the gas-phase reaction SeH(iPr) → SeH + iPr was studied in a collision-limit estimate on PBE0-D3(BJ) (remark: not checked against measurements), where its upper bound on log10(k∞/s⁻¹) at 200 °C equals -9.2, its upper bound on log10(k∞/s⁻¹) at 300 °C equals -4.5 and its upper bound on log10(k∞/s⁻¹) at 400 °C equals -1.2.
Within r2SCAN+rVV10, Co3/4H-SiC(0001):H (one H on each top-layer Si) (lowest form found, including any reaction with the surface) (remark: this method missed its lab check; it reacts with the surface, and a lower structure may well be missing) is found to have a cluster binding energy per atom vs. separated adatoms on the surface (positive = bound) of 0.62 eV and a per-atom atomisation energy of the adsorbed cluster into gas-phase atoms, leaving the clean slab of 2.99 eV.
The Si_Hf–O_i complex in monoclinic HfO2 (charge +1, spin 1/2, about C1 symmetry, nucleus: O with 4 Hf at 2.12 to 2.24 Å, 3.58 Å from the atom with the most spin) was studied in HSE06, where its isotropic hyperfine interaction with the oxygen-17 nucleus equals -4.79 MHz, its axial component of the ¹⁷O hyperfine tensor, (A∥ − A_iso)/2 equals -3.17 MHz, its ¹⁷O quadrupole coupling constant equals -0.74 MHz, its electric field gradient asymmetry parameter equals 0.60, its net unpaired spin inside the atomic Voronoi polyhedron equals 0.017 electrons and its s contribution to the site's PAW-sphere spin magnetisation equals 0.001 electrons.
Within r2SCAN+rVV10, ZnO (wurtzite), Mg content 16.7% of cation sites ((0001) film at -1% biaxial strain, one quasi-random Zn40Mg8O48 cell, uniform polarization reversal through the layered hexagonal structure) (remark: not checked against measurements) is found to have a polarisation switching barrier of 284.6 meV per formula unit and an energy of the switched state relative to the initial state, with the dopant sites unchanged of -0.1 meV per formula unit.
the reaction HI* + Br* → HBr* + I* on Mo(110) was studied in optB88-vdW//rev-vdW-DF2 (remark: not checked against measurements), where its reaction energy at infinite separation of the adsorbed species equals 0.12 eV.
Within a collision-limit estimate on r2SCAN-D4//PBE0-D3(BJ), the gas-phase reaction GeMe → Ge + Me (remark: not checked against measurements) is found to have an upper bound on log10(k∞/s⁻¹) at 200 °C of -10.9, an upper bound on log10(k∞/s⁻¹) at 300 °C of -6.3 and an upper bound on log10(k∞/s⁻¹) at 400 °C of -3.0.
the gas-phase DEA reaction AsBr2 + e⁻ → AsBr + Br⁻ was studied in r2SCAN-D4//ωB97X-D3(BJ) (remark: not checked against measurements), where its thermochemical threshold Eth(0 K) equals -0.62 eV.
Within r2SCAN+rVV10, Co(acac)3 adsorbed on α-cristobalite SiO2(101) with 4.9 single silanols per nm² (coverage 0.61 per nm², intact) (remark: this method missed its lab check) is found to have an adsorption energy E_ads (negative = exothermic) of -1.44 eV.